Cl_i in a-In-Ga-Zn-O (In:Ga:Zn = 4:1:1), at a site where it rests at charge -1 as a chloride ion, with Cl bonded to Zn at 2.43 Å, In at 2.49 Å, In at 2.70 Å, In at 2.97 Å, Fermi level at the conduction band minimum, against ½Cl2 by HSE06 (relaxed in HSE06) (remark: a learned potential made the glass; not checked against measurements; one site in one model) => E^f (q = -1) 0.00 eV
RuO(dmpd) adsorbed on Ru(10-11), dmpd: 2,4-dimethylpentadienyl by rev-vdW-DF2 (remark: this method missed its lab check) => E_f (vs. Ru(s), CH4(g), H2O(g), H2(g)) 4.39 eV
COH on a NiSi(010) surface terminated by both Ni and Si atoms (indexed with b < a < c) by RPBE//rev-vdW-DF2 (remark: the same calculation in rev-vdW-DF2 missed its lab check) => ΔE_f (vs. CH4(g), H2O(g), H2(g)) 2.35 eV
MoO(HCl)(NH2)Cl on β-Mo2N(001) with both Mo and N atoms in the terminating layer by r²SCAN+rVV10//rev-vdW-DF2 (remark: the same calculation in rev-vdW-DF2 missed its lab check; some starts fell apart, so it may be short-lived) => reaction energy of formation from solid molybdenum and the gases HCl, NH3, H2O and H2 -4.05 eV
MoH(cyclo[CCHCHCHCH])(CO)3 adsorbed on Mo(110) by RPBE//rev-vdW-DF2 (remark: the same calculation in rev-vdW-DF2 missed its lab check; some starts fell apart, so it may be short-lived) => E_f (vs. Mo(s), CH4(g), H2O(g), H2(g)) 10.08 eV
atomic H adsorbed on Al/Sc-terminated Al3Sc(111) precovered with 16.4 Al per nm², 1.16 nm² cell by rev-vdW-DF2 (remark: this method missed its lab check on clean surfaces; the surface itself rearranges) => energy of formation from H2(g) -0.36 eV, weakening of adsorption relative to the clean surface (positive if weaker) 0.08 eV
Zn(hfac) adsorbed on Rh(111), hfac: hexafluoroacetylacetonate by RPBE//rev-vdW-DF2 (remark: the same calculation in rev-vdW-DF2 missed its lab check) => reaction energy of formation from solid zinc and the gases H2O, CH4, HF and H2 11.34 eV
Si(CH3)2(OC(CH3)(CHC(CH3)(O))) on Ir(111) by r²SCAN+rVV10//rev-vdW-DF2 (remark: the same calculation in rev-vdW-DF2 missed its lab check) => formation energy relative to CH4(g), H2O(g), SiH4(g) and H2(g) 2.65 eV
chlorine-on-oxygen substitutional defect in amorphous indium-gallium-zinc oxide (In:Ga:Zn molar ratio of 1:4:1), at an O site originally bonded to Ga at 1.82 Å, Zn at 1.96 Å, In at 2.08 Å, Fermi level at the conduction band minimum, against ½Cl2 and ½O2 by HSE06 (relaxed in HSE06) (remark: a learned potential made the glass; not checked against measurements; one site in one model; includes a lasting rearrangement of the glass) => E^f (q = -1) 3.04 eV
interstitial fluorine in amorphous InGaZnO4, mean over 5 sites with 1 Ga + 1 Zn around the defect's anion, Fermi level at the conduction band minimum, against ½F2 by hybrid DFT (HSE06) (remark: a learned potential made the glass; not checked against measurements) => E^f (q = -1) -3.19 eV
Ti(N(CH3)2)2(C2H4)Cl adsorbed on Al-terminated Al3Ti(110) by RPBE//rev-vdW-DF2 (remark: the same calculation in rev-vdW-DF2 missed its lab check) => reaction energy of formation from solid titanium and the gases CH4, NH3, HCl and H2 4.78 eV
interstitial oxygen in amorphous indium zinc oxide (In:Zn = 1:2), at a site where it rests at charge 0 as a peroxide ion, with O bonded to Zn at 2.04 Å, Zn at 2.05 Å, Zn at 2.11 Å, and O bonded to Zn at 2.01 Å, Zn at 2.02 Å, Fermi level at the conduction band minimum, against ½O2 by DFT (r2SCAN) (remark: a learned potential made the glass; not checked against measurements, and a related check on crystals missed; a single hole may be bound too weakly; one site in one model) => E^f (q = -1) 0.28 eV